Calculated properties

N on O's site near the interface of amorphous SiO2 on amorphous InGaZnO4 (model 2), 1.5 Å into the amorphous InGaZnO4 from interface 1 / HISS (remark: one site in one model; the defect moves or rebonds away from this site; includes a wider rearrangement of the stack; a lower state of another sort isn't counted; an unsure charge correction; the same calculation in HSE06 missed its lab check) / (+5/+4) charge transition level above the VBM of amorphous InGaZnO<sub>4</sub> 1.75 eV